Simulation summary

| formula | space group | method | shear modulus [GPa] | Young's modulus [GPa] |
|---|---|---|---|---|
| RhSbSe | #198 | r2SCAN+rVV10 | 77 | 193 |
| AlB₂NaO₅ | #9 | r2SCAN | 15 | 40 |
| EuNi2P2 | I4/mmm | r2SCAN | 78.3 | 192 |
| CsMgPdF5 | Imma | r2SCAN+rVV10 | 16 | 44 |